Simulation summary

Compound & Symmetry & Case & Theory & Calculated Eg [eV] \\
\hline
rhombohedral Ag5Ge2 & #166 & (10-10) biaxial strain, ε = +0.5% & PBEsol & 0.00 \\
monoclinic TaWMo6 & #6 & - & AM05 & 0.00 \\
Ru2Rh & C2/c & +2.4% uniaxial strain along [001] & LAK & 0.00 \\
cubic ScRuCd2 & #225 & - & r2SCAN & 0.00 \\
trigonal SnSi2CGe2 & #156 & uniaxial strain ε = -1% along [0001] & PBEsol & 0.00 \\
Li7Mn4IrO12 & C2 & - & HSE06 & 1.75 \\
MnGaAlS4 & - & sheet, +1.5% uniaxial strain in its plane, at right angles to a shortest lattice vector & PBEsol & 0.00 \\
monoclinic PtCu5 & #12 & - & PBE & 0.00 \\